InGaZnO4 (amorphous, low density, 5.24 g/cm³), O atom (neighbours Ga at 1.85 Å (which has 4 O), Zn at 1.87 Å (3 O), Zn at 1.99 Å (4 O)), pristine structure from quench run 3, 1 eV line broadening, absolute energy scale set by the measured peak of ZnO
functional: r2SCAN with half a core hole
remark: not checked against measurements; a learned potential made the glass
absolute height of the 1st of 2 peaks in the oxygen K-edge absorption spectrum: 1.40 Mb
σ_abs at O K-edge peak 2 of 2: 0.78 Mb